DFT results

Within PBEsol, the orthorhombic Rb2AgTaS4 (010) surface [#70] (t_film = 10.1 Å) is found to have an ionization potential of 4.87 eV. the tetragonal BaMg2Bi2 (101) surface [#139] (t_film = 8.8 Å) was studied in HSE06, where its ionization potential equals 4.54 eV. Within HSE06+D3(BJ), a sheet of HfZr2S3Te3 [P1] (1 layer) is found to have an ionization potential of 5.22 eV. A (110) slab of Pb3S2I2 (approximately 12 Å thick, indexed in the ordered unit cell, with Sr on the outermost Pb sites) was studied in HSEsol, where its ionization potential equals 6.14 eV. A sheet of HBiSe2O6 [Cc] (3 layers) was studied in SCAN (remark: doubtful), where its ionization potential equals 5.80 eV. Within PBEsol, a (110) slab of AgBSe2 (around 8 Å in thickness, indices relative to the ordered structure's axes) is found to have an ionization potential of 5.35 eV. Within LDA, a (110) slab of ordered GaP0.5As0.5 (thickness of about 10 Å, with substitution of the outermost As by Sb) is found to have an ionization potential of 4.87 eV. Within r2SCAN, the orthorhombic ordered AgTe0.5S0.5 (100) surface [#36] (t_film = 4.4 Å) is found to have an ionization potential of 5.15 eV. Within PBEsol+D3, the orthorhombic ordered In0.2Ga0.8As0.8Sb0.2 (010) surface [#44] (t_film = 8.3 Å) is found to have an ionization potential of 4.62 eV. the monoclinic SrP2 (001) surface [#14] (t_film = 5.9 Å) was studied in vdW-DF3-opt2, where its ionization potential equals 3.89 eV. the orthorhombic TlSbO4 (010) surface [#65] (t_film = 10.8 Å) was studied in HSEsol, where its ionization potential equals 8.43 eV. Within optB88-vdW, a two-dimensional structure of ordered ScSbS0.5Te2.5 (remark: doubtful) is found to have an ionization potential of 5.34 eV. Within HISS, the (110) surface of Fr2Se3 [Cmc21] (19.5 Å film) is found to have an ionization potential of 4.50 eV. The (0001) surface of Ag3Te [P63/mmc] (4.7 Å film) was studied in PBEsol, where its ionization potential equals 4.12 eV. Within HISS, a (100) film of AlB2P2As (about 9 Å thick (on the ordered crystal's own axes)) is found to have an ionization potential of 5.13 eV. the orthorhombic ordered Cd0.2Hg0.8S0.4Se0.6 (100) surface [#44] (t_film = 4.3 Å) was studied in r2SCAN, where its ionization potential equals 5.68 eV.